Simulation summary

1. amorphous InGaZnO_x (In/Ga/Zn molar ratio 3/2/1), O atom (bonded to 2 In, 1 Ga and 1 Zn; 2.47 Å from the defect) at interstitial H (charge +1; as a hydroxyl; nearest metals Ga at 2.4 Å, Ga at 2.6 Å, Ga at 2.6 Å, In at 2.6 Å and In at 2.9 Å): HSE06 on r²SCAN geometries (remark: such values missed their lab check; a learned potential made the glass) quadrupole coupling C_Q of ¹⁷O 2.93 MHz